Ba4In2P (I4/mmm) by r²SCAN -> d ln μ/d ln V of the magnetic moment μ 3.26, bulk modulus (K) 24.0 GPa